Calculated properties

| Compound | Symmetry | System | Method | Remark | Result |
|---|---|---|---|---|---|
| dimerized (100) surface of Si₀.₅Ge₀.₅ with (2×1) periodicity and one hydrogen atom adsorbed on each dimer atom | - | surface Si atom (bonded to H and 2 Ge, and to O of the adsorbate; 0.3 Å above the adsorbate-free surface's top heavy atom) beside reacted N2O (split into N2 (with no bond to the surface) and O (on Si)), areal coverage of 0.82 per square nanometer | HSE06 ΔSCF on r²SCAN+rVV10 geometries | one random arrangement of the alloy; other products may be lower | Si 2p3/2 core-electron binding energy (CEBE) from the adsorbate-free substrate's vacuum level on a scale anchored to one measured line 105.06 eV; Si 2p3/2 core-level shift with respect to the substrate line 1.06 eV |
| cubic W | Im3̄m | hop of a single Ru impurity into an adjacent W vacancy, 2.74 Å hop along (0.5, 0.5, 0.5) in fractional coordinates | r²SCAN + a wind-force scattering model | this method missed its lab check; its sign is often wrong in transition metals | electromigration wind-force coefficient K, Z*_wind × ρ, with j parallel to the jump vector (negative = force in the direction of electron flow) -356 uOhm cm |
| interstitial H in amorphous In-Ga-Zn oxide (In:Ga:Zn = 1:2:1) | - | - | r2SCAN | a learned potential made the glass; not checked against measurements; leaves out levels buried in the valence band; some of its traps are shallow in r2SCAN, and may ionise in a larger cell | standard deviation over sites of the filled Kohn-Sham defect level (charge -1, as a hydroxyl beside two trapped electrons) 0.42 eV |
| ionization of [Mn(OH)(H₂O)₅]²⁺ in water to H⁺ and the conjugate base [Mn(OH)₂(H₂O)₄]⁺ | - | - | PBE0-D3(BJ)/SMD//B3LYP-D4 with no outer waters and a literature proton hydration energy | the same calculation in ωB97M-V/SMD missed its lab check; the method's mean absolute error on like measurements is 4.1 log units | acid dissociation exponent at 25 °C 0.3 |
| Si atom inserted into amorphous Ta₅₀N₃₂O₁₈ | - | initially placed in the largest voids and relaxed, averaged over sites | r2SCAN | a learned potential made the glass | Bader charge of Si at its equilibrium site 1.24 e; volume of the Bader basin of Si at its resting site 10.6 Å3; local magnetic moment of Si in the relaxed position 0.0 μ_B; nearest-neighbor distance of Si in the relaxed structure 1.82 Å |
| neutral N atom interacting with a neutral Mn atom in vacuum | - | μ < 0 if Mn is δ−, lowest-energy electronic solution found | scalar-relativistic r²SCAN | - | dipole moment function μ(R) at R = 0.9 Å -2.21 D; dipole moment function μ(R) at R = 1 Å -1.34 D; dipole moment function μ(R) at R = 1.1 Å -0.38 D; dipole moment function μ(R) at R = 1.2 Å 0.55 D; dipole moment function μ(R) at R = 1.3 Å 1.39 D; dipole moment function μ(R) at R = 1.4 Å 2.39 D |
| monoclinic ZnGaInO₄ | P2/m | complex formed by the O vacancy and a N dopant on an O site, Ga and Zn ordered in rows, charge +1, on the O site with 2 Ga at 1.88 to 2.15 Å and 2 Zn at 1.97 Å, atom: N with 2 Ga at 1.85 to 1.90 Å and 2 Zn at 2.00 to 2.01 Å, part of the defect | HSE06 ΔSCF on r²SCAN geometries | such values missed their lab check | N 1s XPS chemical shift vs. N on the O site (q = -1) 1.40 eV |
| monoclinic ZrO2 | P21/c | interstitial Au | r²SCAN with HSE06 band edges | a lower state may be missing; the carriers may be the host's own; an unsure finite-size correction | zero-phonon line for electron capture in charge state +3 2.96 eV; structural relaxation energy after a defect of charge +3 captures an electron 1.22 eV; ⟨ħω⟩ (e⁻ capture, initial q = +3) 73 meV; lower bound on the Huang–Rhys factor S for electron capture in charge state +3 16.7; classical activation energy for non-radiative electron capture by a centre of charge +3 0.62 eV; emission bandwidth at 300 K for electron capture by a center of charge +3 0.75 eV |
| gas-phase dissociative ionization e⁻ + YCl2(NHMe) → YCl(NHMe)⁺ + Cl + 2 e⁻ | - | - | B2GP-PLYP-D3(BJ)//ωB97X-D3(BJ) | not checked against measurements | thermochemical threshold at 0 K 11.27 eV |
| the gas-phase dissociative electron attachment e⁻ + In(NEtMe)3 → In(NEtMe)2 + NEtMe⁻ | - | - | PBE0-D3(BJ)//ωB97X-D3(BJ) | not checked against measurements | thermochemical threshold at 0 K 1.65 eV |
| hexagonal SiC | P6₃mc | double Shockley-type stacking fault (DSSF) with Zhdanov notation (6,2) on (0001), 4H, Zhdanov sequence towards the Si face, in-plane biaxial tension, strain 2% | PBEsol on r²SCAN geometries | - | −eΔφ across the fault, going toward the cation face (φ = electrostatic potential) -0.290 eV |
| AlMe2Cl adsorbed on Si(100)-(2×1), with one NH2 and one H on each dimer, and every NH2 on the same side of the row | - | molecularly adsorbed at 0.85 per nm² | HSE06-D3//r²SCAN+rVV10 | not checked against measurements; counts from the monomer, though the vapour can be largely dimers | E_ads (negative for stable adsorption) -1.71 eV |